| Compound | Space group | Case | Method | Result | experiment |
|---|---|---|---|---|---|
| Mn₂CrSbO₆ | R3, rhombohedral | - | r2SCAN+rVV10 | density 5.66 g/cm³; energy above competing phases 38 meV/atom; cohesive energy 5.07 eV/atom | - |
| MnAgAu | Pnma, orthorhombic | double counting: fixed, kelvin: 600 | PBEsol+DMFT at 600 K with a fixed double counting | magnetic ions' share of the states at the poorer edge of the gap by DMFT, taken as 0 if there is no gap or a wide band sets it 0.0 %; mean lasting moment of the Mn atoms by DMFT 3.9 μB | - |
| Fe6Si2P | P-62m | - | DFT (PBE) | density 6.81 g/cm³; cohesive energy 5.06 eV/atom; states at Fermi level 0.70 per eV per atom | - |
| V6O13 | C2/m | - | r2SCAN+U | density 3.92 g/cm³; energy above competing phases -8 meV/atom; states at Fermi level 0.10 per eV per atom | density = 3.92 g/cm³ |
| PbSnF₈ | Cmmm, orthorhombic | - | r2SCAN meta-GGA | energy to give off F2 1.67 eV per molecule; mass that the first step gives off as F2 4.0 % | - |
| Cs₅CoCl₄F₄ | P4/mmm, tetragonal | - | r2SCAN+U | largest atomic moment 3.05 μB; magnetisation 0.00 T; lead of parallel spins over the best other order -112 meV per magnetic atom | - |
| CrV₂N₃ | R3̄m, rhombohedral | - | DFT (PBE) | largest atomic moment 0.92 μB; magnetisation 0.00 T; size of the spin polarisation at Fermi level 0.0 %; lead of parallel spins over the best other order -30 meV per magnetic atom | - |
| Eu2Ir3PtSi4 | P-4m2 | - | DFT (PBE) | magnetic moment 0.00 μB/atom | - |
| Lu3AgN | Pm-3m | - | r2SCAN meta-GGA | formation energy -0.87 eV/atom | - |
| Tl7Ni2F11 | Cmmm | - | r2SCAN+U | largest atomic moment 1.73 μB; magnetisation 0.00 T; lead of parallel spins over the best other order -41 meV per magnetic atom | - |
| Li₆CaPb₂ | P3̄m1, trigonal | - | r2SCAN meta-GGA | formation energy -0.42 eV/atom | - |
| MnHF | Pmn2₁, orthorhombic | - | r2SCAN meta-GGA | volume 11.1 Å³/atom | - |
| Na₄AgWO₆ | C2/m, monoclinic | - | r2SCAN meta-GGA | largest atomic moment 0.38 μB; magnetisation 0.00 T; lead of parallel spins over the best other order -49 meV per magnetic atom | - |
| Rb₂PtAs₂ | Cmcm, orthorhombic | - | HSE06 hybrid DFT | calculated band gap 0.00 eV | - |
| Li₃CuO₂ | P4₂/mcm, tetragonal | - | r2SCANh | calculated band gap 2.91 eV | - |
| Ta₅Fe₃Ir₂Sb₅ | Imm2, orthorhombic | - | DFT (PBE) | largest atomic moment 0.14 μB; magnetisation 0.02 T; size of the spin polarisation at Fermi level 8 %; lead of parallel spins over the best other order 0.0 meV per magnetic atom | - |
| Li₂SrTiO₄ | I4̄2m, tetragonal | - | HSE06 hybrid DFT | calculated band gap 6.58 eV | - |
| LiTcGe4 | I4/mcm | no spin | r2SCAN meta-GGA | density 6.58 g/cm³; cohesive energy 3.98 eV/atom; states at Fermi level 0.43 per eV per atom | - |
| MnNiRuSb | F4̄3m, cubic | - | r2SCAN meta-GGA | density 9.57 g/cm³; energy above competing phases 156 meV/atom; cohesive energy 4.31 eV/atom; states at Fermi level 0.93 per eV per atom | - |
| LuAlCl₆ | C2, monoclinic | - | r2SCAN+rVV10 | formation energy -2.22 eV/atom | - |
| Na₂Cd₂O₃ | I4₁md, tetragonal | - | r2SCAN+U | formation energy -1.39 eV/atom | - |
| Rb₃Mn₂OsH₉ | R3̄m, rhombohedral | - | HSE06+D3 | calculated band gap 2.79 eV | - |
| VPt3 | Pm-3m | - | r2SCAN meta-GGA | density 17.83 g/cm³; energy above competing phases -29 meV/atom; cohesive energy 5.95 eV/atom; states at Fermi level 0.95 per eV per atom | - |
| rock-salt rubidium chloride | - | - | r2SCAN+rVV10 | density 2.86 g/cm³; energy above competing phases -352 meV/atom; cohesive energy 3.35 eV/atom | density = 2.76 g/cm³ (NaCl type), cohesive energy = 152.9 kcal/mol (298 K) |